Computed values

| Formula | System | Functional | Longest C-H bond length in the adsorbate [Å] | d_C–C of the adsorbed species [Å] | C–O bond length in the adsorbate [Å] | O–H bond length in the adsorbate [Å] |
|---|---|---|---|---|---|---|
| CH3CH2OH on Rh(111) at an initial Cp coverage of 1.9 nm⁻² | A = 1.57 nm² | rev-vdW-DF2 | 1.11 | 1.51 | 1.45 | 0.99 |